Simulation summary

r²SCAN gives a MoSn15Ge16Si31N(111) slab in P1, #1 a surface energy σ of 1.08 J m-2.
r2SCAN+U predicts that Cs3VMo2(SO4)6 in C2/m, #12 has an incompressibility of 33 GPa.
r²SCAN predicts that TiV2C2 in Immm, #71 has a net magnetization of 0.00 Bohr magnetons per atom.
r²SCAN gives ordered NaMg0.75Cd0.25H3 in P-1, #2 a G of 28 GPa and an E of 69 GPa.